DFT results

Pt4Ga3Ge4 (P63mc, hexagonal) by DFT-LDA → cell volume per atom 17 Å3/atom
Rh3Cu (P4/nmm, tetragonal) by r2SCAN meta-GGA → cell volume per atom 13 Å3/atom
Ca6Ga2As2Se5 (P63/mmc, hexagonal) by r²SCAN+rVV10 → cell volume per atom 25 Å3/atom
Zr2TaWC4 (P63/mmc) by r2SCAN meta-GGA → cell volume per atom 12 Å3/atom
InGaS3 (P31c, trigonal) by r²SCAN+rVV10 → cell volume per atom 23 Å3/atom
TlMgF3 (Pm-3m, cubic) by r²SCAN+rVV10 → cell volume per atom 13 Å3/atom
BaNiP (Cmce, orthorhombic) by r2SCAN meta-GGA → cell volume per atom 22 Å3/atom
ZrAl2Si (I-4m2, tetragonal) by r2SCAN meta-GGA → cell volume per atom 16 Å3/atom
FeCo2Ni (F-43m) by r2SCAN meta-GGA → cell volume per atom 11 Å3/atom
Zr2WC3 (C2/m, monoclinic) by r2SCAN meta-GGA → cell volume per atom 12 Å3/atom
KTaN2 (R-3m, rhombohedral) by r²SCAN+rVV10 → cell volume per atom 14 Å3/atom
Ba7SrCo4Sb4O24 (Amm2, orthorhombic) by r²SCAN+U → cell volume per atom 14 Å3/atom